{"compound": "magnesium lanthanum titanium oxide MgLa2TiO6", "space_group": "R-3", "method": "r²SCAN+D3(BJ)", "static dielectric constant κ": 41, "measured": "La(Mg0.5Ti0.5)O3 (alloy, P21/c): static permittivity 29 (ceramic, at microwave frequency)"}
{"compound": "GeSe", "space_group": "P3m1", "method": "HSE06", "calculated band gap E_g [eV]": 0.5, "measured": "GeSe (Pnma): band gap 1.08 eV (indirect)"}
{"compound": "BaSrFeTaO6", "space_group": "F-43m", "method": "PBEsol", "remark": "not the ground state", "E_f [eV per atom]": -2.7}
{"compound": "Hf2SSeTe2", "space_group": "P3m1", "method": "r2SCAN", "electronic DOS in a window of about ±0.4 eV centered on the Fermi energy [states/eV per atom]": 0.213}